Computed values

Hf3Zr2N5 [Immm], -1% biaxial strain parallel to (100)
functional: r2SCAN
lattice parameter along the a axis: 3.233 Å
lattice parameter b: 4.497 Å
lattice constant c: 15.91 Å
crystallographic density Dx: 11.31 g cm⁻³
average nearest-neighbor distance ⟨dNN⟩: 2.243 Å
minimum first-shell coordination distance d_min of N: 2.235 Å

Sc3In2N5 [Immm]
functional: PBEsol
lattice parameter along the a axis: 3.225 Å
lattice parameter b: 4.548 Å
lattice constant c: 15.98 Å
crystallographic density Dx: 6.158 g cm⁻³
average nearest-neighbor distance ⟨dNN⟩: 2.243 Å

YbReMnSb2 [P3m1], uniaxially strained by +0.75% along [0001]
functional: PBE
lattice parameter along the a axis: 3.960 Å
lattice constant c: 8.500 Å
crystallographic density Dx: 9.460 g cm⁻³
average nearest-neighbor distance ⟨dNN⟩: 2.737 Å
minimum first-shell coordination distance d_min of Sb: 2.656 Å
longest Sb bond length in the first coordination shell: 2.743 Å

CuGaW2O8 [P2]
functional: r2SCAN
lattice parameter along the a axis: 4.610 Å
lattice parameter b: 5.649 Å
lattice constant c: 4.926 Å
crystallographic density Dx: 8.143 g cm⁻³
average nearest-neighbor distance ⟨dNN⟩: 1.878 Å
conventional unit cell angle β: 90.60 degrees

Zn2As2O7 [C2/m]
functional: PBE
lattice parameter along the a axis: 6.776 Å
lattice parameter b: 8.612 Å
lattice constant c: 4.875 Å
crystallographic density Dx: 4.740 g cm⁻³
average nearest-neighbor distance ⟨dNN⟩: 1.775 Å
conventional unit cell angle β: 104.8 degrees

C14 Laves phase TiFe2
functional: PBE
remark: doubtful
lattice parameter along the a axis: 4.764 Å
lattice constant c: 7.753 Å
crystallographic density Dx: 6.956 g cm⁻³
average nearest-neighbor distance ⟨dNN⟩: 2.496 Å
minimum first-shell coordination distance d_min of Fe: 2.346 Å
longest Fe bond length in the first coordination shell: 2.417 Å
experiment: a = 4.786, c = 7.799 Å (MgZn2 type Laves phase)

Mo3WS8 [P-6m2]
functional: PBE+D3(BJ)
lattice parameter along the a axis: 3.150 Å
lattice constant c: 24.17 Å
crystallographic density Dx: 5.823 g cm⁻³
average nearest-neighbor distance ⟨dNN⟩: 2.402 Å

Eu12Co6In [Im-3]
functional: PBE+U
lattice parameter along the a axis: 10.52 Å